When AlIn6As7 in R3m, rhombohedral is calculated with PET-MAD-S 1.6+D3(BJ) (machine-learned potential), the elastic constant C44 is 22.41 GPa, the Poisson's ratio (Hill) is 0.311, the hardness (Vickers, empirical estimate) is 3.902 GPa, the polycrystalline longitudinal elastic wave velocity vl is 4.172 km s⁻¹, the polycrystalline transverse sound velocity is 2.184 km s⁻¹ and the Debye characteristic temperature from elastic data is 242.0 K.

We ran MACE-MPA-0 (machine-learned potential) on Fe2PtCo9 in P4/mmm and found that its elastic constant C44 is 119.0 GPa, its Poisson's ratio (Hill) is 0.307, its polycrystalline longitudinal elastic wave velocity vl is 5.295 km s⁻¹, its polycrystalline transverse sound velocity is 2.792 km s⁻¹ and its Debye characteristic temperature from elastic data is 410.5 K.

We ran SevenNet-l3i5 (machine-learned potential) on HfMg4Sr in P-6m2, hexagonal and found that its elastic constant C44 is 13.11 GPa.

When Cd4BeZnSe2Te4 in P3m1 is calculated with PET-OMAD-S (machine-learned potential), the elastic constant C44 is 14.58 GPa.

When PbSnSi6 in R3m, rhombohedral is calculated with GFN1-xTB (tight binding), the elastic constant C44 is 13.92 GPa, the Poisson's ratio (Hill) is 0.368, the polycrystalline longitudinal elastic wave velocity vl is 3.910 km s⁻¹, the polycrystalline transverse sound velocity is 1.784 km s⁻¹ and the Debye characteristic temperature from elastic data is 205.8 K.

We ran SevenNet-l3i5 (machine-learned potential) on Ta2CuLaO7 in I-4m2, tetragonal and found that its elastic constant C44 is 37.56 GPa, its Poisson's ratio (Hill) is 0.295, its polycrystalline longitudinal elastic wave velocity vl is 4.985 km s⁻¹, its polycrystalline transverse sound velocity is 2.689 km s⁻¹ and its Debye characteristic temperature from elastic data is 374.0 K.

We ran MACE-MPA-0 (machine-learned potential) on AlTa8ZrC6 in P-6m2, hexagonal and found that its elastic constant C44 is 57.72 GPa.

When rock-salt cadmium telluride in Fm-3m, cubic (using the HgTe cell parameters) is calculated with PBE, the elastic constant C44 is 14.83 GPa, the Poisson's ratio (Hill) is 0.320, the polycrystalline longitudinal elastic wave velocity vl is 3.142 km s⁻¹, the polycrystalline transverse sound velocity is 1.615 km s⁻¹ and the Debye characteristic temperature from elastic data is 175.4 K. In the lab, unstrained CdTe (F-43m) shows a Poisson's ratio of 0.4 and a Debye temperature of 160 K (calorimetric, limit T to 0 K). In the lab, unstrained CdTe (zincblende, F-43m) shows a longitudinal speed of sound of 3.4 km/s (300 K) and a transverse speed of sound of 1.7 km/s (300 K).